terminal O atom attached to only one Hf near the a-HfO₂/monolayer WS₂ heterointerface, 1.4 Å into the amorphous HfO2 from interface 1, total charge 0, reaction: O-H + H′2 → O-H′ + HH′ by r2SCAN+rVV10 (remark: one path at one site in one model; not checked against measurements) → energy of the initial state relative to the neutral passivated site alone and H2 in the gas -0.04 eV, energy of the final state relative to the neutral passivated site alone and H2 in the gas 0.03 eV
SiGe (F-43m) with Bi on 3.7% of the Ge sites (8.7×10²⁰ cm⁻³), ordered alloy, periodic array of neutral dopants, at the undoped r2SCAN lattice, no spin-orbit coupling by r2SCAN meta-GGA (remark: not checked against measurements) → dopant scattering potential for electrons (rms matrix element times cell volume, between states 1.07 Å⁻¹ apart and 0.12 eV from the band edge) 46 eV Å³